Compound, Symmetry, Case, measured, Functional, Remark, Work function [eV]
ε-Cu3Sn(100), Pmmn, d_slab = 6.4 Å, -, GGA-PBEsol, -, 4.7
Li3Al2(0001), R-3m, d_slab = 14.0 Å, -, GGA-PBEsol, -, 4.2
TiSi, -, "(100) slab, thickness ≈ 7 Å, V substituted for the outermost Ti", -, r2SCAN+rVV10, doubtful, 4.4
TaWTe4, Cm, "atomically thin sheet, 1L", -, r²SCAN, -, 5.0
ScB12, Fm-3m, "(001) surface, 7.4 Å film", -, optB88-vdW, -, 5.5
CaFeCoP2(100), I-4m2, d_slab = 7.6 Å, -, PBE+D2, doubtful, 4.2
HfWN2(11-20), P-6m2, d_slab = 5.8 Å, -, GGA-PBEsol, -, 3.8
Ti2N2ClBr, R3m, "sheet, 3 layers", -, PBE+D3(BJ), doubtful, 5.2
PtPd2Bi3(11-20), R-3c, d_slab = 11.2 Å, -, GGA-PBEsol, -, 4.2
B27 FeB(001), -, d_slab = 6.0 Å, FeB (Pnma): work function 3.6 eV, LDA, -, 5.1
LaAuAl3(100), I4mm, d_slab = 4.4 Å, -, GGA-PBEsol, -, 4.2
NiAs-type CrTe(10-10), -, d_slab = 14.3 Å, -, GGA-PBE, -, 4.5